Compound; Symmetry; System; Method; Result; measured
LiAgCl2; P4/mmm; -; rev-vdW-DF2; ΔH_f -1.23 eV atom⁻¹; -
Ga7AlP8; P3m1; -; HSE06@PBE; computed smallest valence-to-conduction band gap at the same k-point 2.233 eV; -
SiGe; P3m1; at 1 GPa; PET-OMAD-S (machine-learned potential); lowest Γ-point phonon frequency excluding acoustic modes (imaginary reported as negative) 57.96 cm-1; -
GaAlAsSb; Pmm2; +1% uniaxial strain along [100]; PBE+D3(BJ); computed smallest valence-to-conduction band gap at the same k-point 0.203 eV; -
cubic HfSrO₃; -; -; PBE; ΔH_f -3.43 eV atom⁻¹; HfSrO3 (monoclinic): formation enthalpy -3.6972 eV/atom (298 K)
Mo₅Ge₃; I4/mcm, no. 140; (001)-plane biaxial strain: +1.6%, cell clamped out of plane; PET-MAD-S 1.6 (machine-learned potential); "energy relative to the unstrained structure 11.53 meV/atom; mean biaxial stress (tension positive) 7.467 GPa"; -
Ga₄InN₂Sb₃; R3m, no. 160; -; PET-OMat-S (machine-learned potential); ΔH_f 0.15 eV atom⁻¹; -
layered perovskite TiSr₂O₄; -; -1% biaxial strain parallel to (110); PBE; "energy relative to the unstrained structure 2.465 meV/atom; mean biaxial stress (tension positive) -2.676 GPa"; -
Hf₂SrBaO₆; P4/mmm, no. 123; -; WC; computed smallest valence-to-conduction band gap at the same k-point 3.563 eV; -
Ge₃Si₁₃; Cm, no. 8; -; PBE0@PBE; computed bandgap energy 1.69 eV; -
PbRuO3; Pm-3m; -; PBE; "electronic DOS g(E_F) 0.465 states/eV per atom; spin polarization near E_F -12.38 %; max. atomic spin moment m_s 1.246 Bohr magnetons"; -
gray tin (Sn); -; -; WC; bulk modulus B_0 42 GPa; bulk modulus 42.5 GPa (semiconducting form)
Fe₂STe; -; freestanding sheet; MS2; D(E) averaged from about 0.2 eV below to about 0.2 eV above E_F 0.701 states/eV per atom; -
FeCoPtNi; Pmmm; +2.4% biaxial strain in the (010) plane; LDA; "D(E) averaged from about 0.2 eV below to about 0.2 eV above E_F 0.798 states/eV per atom; average Fermi velocity 3.436 10⁵ m/s; spin polarization near E_F -38.77 %; max. atomic spin moment m_s 2.808 Bohr magnetons"; -
Bi₂SnInCu₂Pd₂; P3m1, no. 156; -; LDA; D(E) averaged from about 0.2 eV below to about 0.2 eV above E_F 0.347 states/eV per atom; -
Zn₂SeTe; P3m1, no. 156; -; PBEsol; "C13 40.86 GPa; C33 111.6 GPa; C44 18.80 GPa; Hill-averaged Poisson ratio 0.338; longitudinal wave speed c_L in a polycrystal 4.093 km s⁻¹; polycrystalline shear wave velocity 2.025 km s⁻¹"; -